{"formula": "twofold-coordinated N with a dangling bond (bonded to two Si) near Si3N4/Al0.25Ga0.75N interfaces on polar Al0.25Ga0.75N faces", "case": "a-Si3N4/Al0.25Ga0.75N(000-1) N-face, interface 2, 3.4 Å into the a-Si3N4", "xc": "HISS", "remark": "one site in one model; shallow levels aren't counted; the defect moves or rebonds away from this site", "most stable defect charge state with the Fermi energy at the valence-band maximum of Al0.25Ga0.75N [e]": 1, "stable charge state for the Fermi level at the Al0.25Ga0.75N conduction band minimum [e]": -1}
{"formula": "oxygen vacancy (V_O) in the vicinity of the Al2O3/Al0.25Ga0.75N(0001) interface", "case": "3.0 Å into amorphous Al2O3 from interface 1 (Ga face, (0001), of Al0.25Ga0.75N), site bonded to 4 Al", "xc": "TASK", "remark": "one site in one model; shallow levels aren't counted; a lower structure may be missing", "most stable defect charge state with the Fermi energy at the valence-band maximum of Al0.25Ga0.75N [e]": 2, "stable charge state for the Fermi level at the Al0.25Ga0.75N conduction band minimum [e]": 0.00}